Within GGA-PBEsol, NaLi5Cl3Br3 in P1 is found to have a formation energy of -1.74 eV per atom.
tetragonal LiBaSF in P4/nmm was studied in GGA-PBEsol, where its formation energy equals -2.54 eV per atom.
YHfSb in P4/nmm was studied in PET-MAD-S 1.6 (machine-learned potential), where its formation energy equals -0.87 eV per atom.
orthorhombic Sc2TiN in Immm was studied in r²SCAN, where its formation energy equals -1.06 eV per atom.